Computed values

## ordered BeHg<sub>0.5</sub>Zn<sub>1.5</sub>S<sub>3</sub> in C2
LDA results
hole mass (harmonic mean over directions): 0.445 m_e

## CsTl<sub>2</sub>H<sub>3</sub>F<sub>6</sub> in C2/m
optPBE-vdW results
remark: doubtful
hole mass (harmonic mean over directions): 2.719 m_e

## Ge3C5 in Cm
AM05 results
hole mass (harmonic mean over directions): 0.470 m_e

## ordered Mg<sub>0.4</sub>Cd<sub>0.4</sub>Hg<sub>0.2</sub>Se<sub>0.2</sub>Te<sub>0.8</sub> in C2
r2SCAN results
hole mass (harmonic mean over directions): 0.313 m_e
shear modulus (Hill average): 14.30 GPa
Young's modulus (Hill average): 38.47 GPa
energy of mixing from Cd4HgSeTe4 and Mg4HgSeTe4 in the I-4 structure: 0.695 meV/atom
Poisson's ratio (Hill average): 0.345
longitudinal speed of sound in a polycrystal: 3.366 km/s

## CsKCdPbO<sub>4</sub> in P2/m
mBEEF results
remark: doubtful
hole mass (harmonic mean over directions): 1.405 m_e

## ordered W<sub>0.2</sub>Mo<sub>0.8</sub>S<sub>0.8</sub>Se<sub>1.2</sub> in Cm
r2SCAN results
hole mass (harmonic mean over directions): 0.836 m_e

## Pb<sub>5</sub>CdSe<sub>6</sub> in C2/m
r2SCAN results
hole mass (harmonic mean over directions): 0.467 m_e

## GaAlS<sub>3</sub> in Pnma
rev-vdW-DF2 results
hole mass (harmonic mean over directions): 2.830 m_e